Calculated properties

crystal & system & theory & remark & energy barrier measured from the isolated adsorbed reactants [eV] \\
\hline
reaction Ru(dmbd)* + O* → Ru(CH3C(CH2)C(CH2)CH2)* + OH* on Ru(10-15) & dmbd: 2,3-dimethylbutadiene & optB88-vdW//rev-vdW-DF2 & the same calculation in rev-vdW-DF2 missed its lab check & 1.52 \\
the reaction MoO2Cl2* + Si* → MoO2Cl* + SiCl* on Mo(321) & - & optB88-vdW//rev-vdW-DF2 & the same calculation in rev-vdW-DF2 missed its lab check & 1.15 \\